First-principles data

r2SCAN+D3(BJ)-ATM predicts that KRhS₂ (P3̄m1) has a theoretical smallest direct gap of 1.535 eV.
HSE06 gives CdO (I4/m) (uniaxial strain ε = +1.2% along [100]) a theoretical smallest direct gap of 1.598 eV, an energy relative to the unstrained cell of 0.476 meV/atom and a uniaxial stress, positive in tension of 0.681 GPa. Experiment gives CdO (Fm-3m) a smallest direct gap of 2.26 eV (polycrystal, optical, degenerate n-type, annealed at 900 C, Burstein shifted, photocurrent spectroscopy).
r²SCAN predicts that Al6PAs4Sb (P3m1) has a theoretical smallest direct gap of 1.027 eV.
HSE06 predicts that TiRuCoGa (F4̄3m) (4 GPa) (remark: doubtful) has a theoretical smallest direct gap of 0.457 eV.
HSE06 gives Na₄LiI₅ (Immm) a theoretical smallest direct gap of 4.695 eV.
r2SCAN+D3(BJ) predicts that TiSnPtS6 (P3m1) (+3.6% shear strain between [1-100] and [11-20]) has a theoretical smallest direct gap of 0.564 eV.
MS-B86bl gives InAl2P2Bi (Cm) a theoretical smallest direct gap of 0.732 eV.
PBE0-1/3 gives Hf₃ZrSe₈ (P3̄m1) (4 GPa) a theoretical smallest direct gap of 2.622 eV.
PBEsol+D3(BJ) gives zinc-blende ZnS (F-43m) (-1% uniaxial strain along [001]) a theoretical smallest direct gap of 2.172 eV. In the lab, unstrained ZnS (β, F-43m) shows a band gap of 3.6 eV (0 K).
HSE06+D3 gives LaFBr2 (P63/mmc) a theoretical smallest direct gap of 5.109 eV.
DD-r2SCANH gives KMgSb (P6₃/mmc) a theoretical smallest direct gap of 1.988 eV.
r2SCAN+D3(BJ) predicts that NaAg₂InCl₆ (R3) has a theoretical smallest direct gap of 2.514 eV.
TASK gives Be₂SnGeP₄ (I4̄) (ε_biax = -1.5% in the (001) plane, all other strains zero) a theoretical smallest direct gap of 1.652 eV.
HSE06 gives Na₂LiTaS₄ (P4̄2m) (uniaxial strain ε = -2% along [100]) a theoretical smallest direct gap of 4.309 eV, an energy relative to the unstrained cell of 1.195 meV/atom and a uniaxial stress, positive in tension of -0.534 GPa.
HSE06 predicts that KAgHfF₆ (P312) has a theoretical smallest direct gap of 5.420 eV, a shear modulus (Hill average) of 8.35 GPa, a Young's modulus (Hill average) of 22.07 GPa, an elastic constant C11 of 43.20 GPa, an elastic constant C12 of 27.29 GPa and an elastic constant C13 of 13.18 GPa.
PBE0-1/3 gives LiGaSSe (Cm) a theoretical smallest direct gap of 2.935 eV.